We ran DFT-r2SCAN on Ge5Si4C (Imm2) (+1.5% biaxial strain in the (001) plane) and found that its longest Ge–neighbour distance in the first coordination sphere is 2.413 Å and its perpendicular strain ε_⊥ along the (001) normal is -1.082 %.